Computed values

compound & symmetry & case & method & remark & result \\
\hline
alpha-copper pyroarsenate & - & neutral vacancy on the oxygen sublattice & DFT (r2SCAN) & - & vacancy-induced Δμ_tot 0.00 μB \\
rhombohedral ordered Hg0.5Cd0.5Te0.5S0.5 & R3m, rhombohedral & mercury interstitial & a hydrogen-like model (on r2SCAN+rVV10's band mass) & a hydrogen-like estimate & depth of the defect donor level from the conduction band edge (HSE06 hybrid functional) 0.01 eV; deepest defect energy level above the VBM or below the CBM, whichever is closer (DFT-HSE06) 0.03 eV \\
orthorhombic RuNbB3 & Cmcm, orthorhombic & - & DFT (r2SCAN) & the magnetic order is undecided & largest atom-resolved magnetic moment 0.22 μB; μ0M 0.00 T; magnitude of the spin polarization at the Fermi level 0.00 %; energy gain of the FM state over the most stable alternative spin configuration -1 meV per magnetic atom \\
NbMnSi & P-62m & - & DFT (r2SCAN) & - & net magnetization after relaxing the spin orientations 0.00 T; energy of the FM state above the lowest magnetic order (collinear or noncollinear) 82 meV per magnetic atom \\